Simulation summary

According to DD-PBE0 on HSE06 geometries, Ti on Ga's site in zinc-blende GaAs (space group F-43m) (charge 0, spin 1/2, about D2d symmetry, nucleus: As with 3 Ga at 2.45 to 2.46 Å and 1 Ti at 2.51 Å, 2.51 Å from the atom with the most spin, mean of 4 alike) (remark: the isotropic part lacks core polarization) has a Fermi contact hyperfine constant of ⁷⁵As of -41.0 MHz and a b(⁷⁵As) (anisotropic hf term, A∥ = a + 2b) of -4.43 MHz.